* monoclinic Cs2Hg2Sb2Se3S3 (Cm): LAK (remark: doubtful: it includes the strain energy of another functional's geometry) alloy formation enthalpy from the Cmc21 parent compounds CsHgSbSe3 and CsHgSbS3 21.62 meV atom⁻¹